First-principles data

[HSE06 on r2SCAN+rVV10 geometries] cation-codoped polar orthorhombic ZrO₂ containing Gd (12.5% of cation sites) and Nb (12.5% of cation sites), stress-free, one quasi-random Zr24Gd4Nb4O64 cell, lowest unconstrained path found for polarization reversal in 32 formula units (remark: not checked against measurements; the saddle is unconfirmed): energy barrier for polarization reversal = 0.1 meV per formula unit